According to HSE06 hybrid DFT, the Ta interstitial in Si (charge 0, spin 1/2, about C3v symmetry, nucleus: Si with 4 Si at 2.35 to 2.36 Å, 6.09 Å from the atom with the most spin, mean of 6 alike) (remark: sensitive to the k-mesh; the isotropic part lacks core polarization) has an isotropic ²⁹Si hyperfine coupling a of -7.62 MHz and an axial ²⁹Si hyperfine coupling b (A∥ = a + 2b) of -0.51 MHz.